When Li2YO6I (space group R-3) is calculated with HSE12+SOC, the calculated smallest direct gap is 5.676 eV.
When orthorhombic H3 I1 Si1 (space group Pmn2_1) (at 4.5 GPa) is calculated with DD-r2SCANH, the calculated smallest direct gap is 4.243 eV.
We ran evGW0@PBEsol on monoclinic Ag1 Ba2 Cd2 Cu1 S5 (space group Cm) (+2.25% biaxial strain in the (001) plane) and found that its calculated smallest direct gap is 1.650 eV.
When tetragonal Ga2 N4 Sc1 Y1 (space group P4mm) is calculated with AM05, the calculated smallest direct gap is 0.412 eV.
When rhombohedral Bi2 Ge1 Sn1 Te5 (space group R3m) (+2.4% uniaxial strain along [1-100], other dimensions held) is calculated with HSE06, the calculated smallest direct gap is 0.410 eV.
When rhombohedral Pb1 S2 Zn1 (space group R-3m) is calculated with HSE06, the calculated smallest direct gap is 1.522 eV and the hole mass (harmonic mean over directions) is 0.326 m_e.
When monoclinic O5 Sc2 Sr2 (space group C2/m) (at 10 GPa) is calculated with HSE06, the calculated smallest direct gap is 5.065 eV.
When BaSr3O4 (space group Pm-3m) is calculated with HSE06, the calculated smallest direct gap is 3.889 eV.
When zinc-blende AlAs (space group F-43m) (+3% shear strain between [001] and [110]) is calculated with LDA, the calculated smallest direct gap is 1.929 eV. Experiment gives unstrained AlAs (zincblende, F-43m) a smallest direct gap of 3.14 eV (300 K, transmission).
When orthorhombic Al2 Ba1 Se2 Te2 (space group Cccm) (-1% uniaxial strain along [100]) is calculated with HSE06, the calculated smallest direct gap is 3.394 eV.
We ran M06 on orthorhombic Cd1 Mg2 S2 Se1 (space group Cmc2_1) and found that its calculated smallest direct gap is 4.105 eV.
We ran evGW@r2SCAN on monoclinic Ba1 O8 P2 Si1 (space group C2/m) (at 3 GPa) and found that its calculated smallest direct gap is 9.064 eV.
We ran DD-r2SCANH on monoclinic Ba2 Ca1 O3 (space group C2/c) and found that its calculated smallest direct gap is 5.712 eV.
When ScInN2 (space group R3m) is calculated with HSE06, the calculated smallest direct gap is 2.291 eV.
We ran HSE06 on cubic Co4 Ge3 Si1 V4 (space group P-43m) (at 4 GPa) and found that its calculated smallest direct gap is 1.966 eV.
We ran optB88-vdW on triclinic antimony tritelluride (space group P-1) and found that its calculated smallest direct gap is 0.395 eV.